Simulation summary

Compound, Symmetry, Method, Bulk elastic modulus [GPa]
CsInTe2, "I-4m2, No. 119", PBEsol, 23
Pb2SnS2Te, "P3m1, No. 156", PBEsol, 55
Rh7Sn, "Fm-3m, No. 225", PBEsol, 264
In3GaSbAs3, "Amm2, No. 38", SOGGA11, 55
AgAl2O3Cl, Cm, HSE06, 68
Rb2KAlF6, "P-3m1, No. 164", PBEsol, 14
InAlO3, "R3c, No. 161", PET-OMAD-S (machine-learned potential), 174
NbWMoC3, "Amm2, No. 38", PBEsol, 351
Lu2BiPO6, R3m, PBEsol, 78
SrCd2Br5Cl, Cm, PBEsol, 9
TiAg2In, "Fm-3m, No. 225", PET-OMAD-S (machine-learned potential), 109
MoCo5, "P-62m, No. 189", PBEsol, 269
RhAgCu2, Fm-3m, PBEsol, 177
ZrIrBi, "F-43m, No. 216", r2SCAN, 146
ordered Zr0.5Hf1.5Ta, "P4/mmm, No. 123", PBEsol, 123
RbMg4Sb3, P4/mmm, PET-MAD-S 1.6+D3(BJ) (machine-learned potential), 26
MgCdPbSiPAs3, "P1, No. 1", SevenNet-0 (machine-learned potential), 46
ordered Sc0.6In0.4N, "R-3m, No. 166", PBEsol, 200
Y3GeTe2, "P-3m1, No. 164", PET-OMAD-S (machine-learned potential), 64
Zr2TaAuN, "P4/mmm, No. 123", PBEsol, 195
Al4NP3, "P3m1, No. 156", PBEsol, 98
Ti2Au2InGa3, "Fmmm, No. 69", HSE06, 123
TaNiGe, "Pnma, No. 62", r2SCAN, 218
NbMo2Al, "Ama2, No. 40", PET-MAD-S 1.6 (machine-learned potential), 177
Cu2Te2Se, "R-3m, No. 166", HSE06, 65
Ga2AlP2As, "I-4m2, No. 119", PBEsol, 81
CsKAg2O4, "C2, No. 5", PBEsol, 23
BaPbMo2O6, Fm-3m, PBEsol, 203
CsRbBi2S4, "C2, No. 5", PET-OMat-S (machine-learned potential), 13
SrCaAg2Cu2Si4, "C222, No. 21", HSE06, 82
Mg2CdZn3S6, "P3m1, No. 156", PBEsol, 67
Cd2Mg4SOTe4, C2, PBEsol, 44